Simulation summary

| compound | symmetry | method | V/N [Å³ per atom] |
|---|---|---|---|
| Ca5N2S2 | C2/m, #12 | SevenNet-0 (machine-learned potential) | 21.1 |
| W2BC2 | Imm2, #44 | DFT-PBEsol | 9.2 |